First-principles data

r²SCAN gives tetragonal SrPd2GaAs in P4/nmm, #129 a V_zz at the Sr nucleus of 1.14 ×10²¹ V/m², an asymmetry parameter of the electric field gradient at Sr of 0.00, a Sr quadrupolar coupling constant C_Q (absolute value) of 8.39 MHz, a highest Sr NQR frequency of 1.40 MHz, a V_zz at the Ga nucleus of -1.25 ×10²¹ V/m² and an asymmetry parameter of the electric field gradient at Ga of 0.00.